Computed values

When Ni substituting for Cu in CoCuAl2 (Fm-3m) (1 in 8) is calculated with DFT (PBEsol), the ΔE_sub is -0.97 eV.
We ran hybrid DFT (HSE06) on cadmium incorporated on the palladium sublattice (site 6 of 7) in Pd₁₃B₂ (P-1) (1/26 substitution) and found that its ΔE_sub is -0.78 eV.